DFT results

r²SCAN+rVV10 with HSE06 band edges run on CuBr(110)/CuAlSe2(101) heterojunction, lattice match 2 finished: valence band offset Ev(film) − Ev(substrate) = -0.201 eV, conduction band offset Ec(film) − Ec(substrate) = -0.323 eV
r²SCAN+rVV10 run on Hf(0001)/TiO2(112) [I41/amd] junction (remark: this method failed a lab check: work of separation) finished: interface separation energy = 3.05 J/m2
r²SCAN+rVV10 run on TiN(100)/LiF(100) junction, lattice match 2 finished: minimum distance across the interface d_min = 2.21 angstrom, potential step due to the interface dipole = 0.834 eV
r²SCAN+rVV10 run on Cu(100)/Ir2Si(010) junction finished: interface separation energy = 4.25 J/m2, minimum distance across the interface d_min = 2.46 angstrom, ΔΦ (film relative to the substrate) = -0.637 eV
r²SCAN+rVV10 run on PaTe [Pm-3m] finished: E_form = -0.80 eV/atom
r²SCAN+rVV10 with HSE06 band edges run on Pm-3m BaSnO3(100) on P41212 TeO2(101) finished: valence band offset Ev(film) − Ev(substrate) = -0.164 eV, conduction band offset Ec(film) − Ec(substrate) = -1.70 eV
r²SCAN with HSE06 band edges run on GaSb(110) contacted by TiGe2 (remark: this method failed a lab check: a barrier's change between two contacts on one III–V crystal; this method failed a lab check: a barrier's change between two nitrides or other such compounds on Si or Ge) finished: n-type SBH = 0.330 eV, p-type SBH = 0.208 eV
r²SCAN+rVV10 run on NaBr(100)/SrO(100) junction finished: interface separation energy = 0.306 J/m2, minimum distance across the interface d_min = 2.37 angstrom, potential step due to the interface dipole = 0.676 eV
r²SCAN+rVV10 run on Zr5Te4(110)/ZnSiN2(100) junction (remark: this method failed a lab check: work of separation) finished: interface separation energy = 1.22 J/m2
a dielectric-dependent hybrid+SOC run on SrSnO3/BiInO3 heterostructure, strained to LaInO3 (001) (remark: this method failed a lab check: barrier for electrons) finished: conduction band offset Ec(second layer) − Ec(first layer) = 0.692 eV
r²SCAN+rVV10 with HSE06 band edges run on RbF(100)/Rb2Se3(110) heterojunction, lattice match 2 finished: valence band offset Ev(film) − Ev(substrate) = -3.42 eV, conduction band offset Ec(film) − Ec(substrate) = 2.78 eV
r²SCAN+rVV10 run on Hf3N2 [Immm], partner: GaN(10-10), face: (0 0 1) finished: work of adhesion Wad on GaN(10−10) (r2SCAN+rVV10) = 2.65 J/m2, excess energy per unit area of the interface with GaN(10−10) (r²SCAN with rVV10 nonlocal correlation) = 1.43 J/m2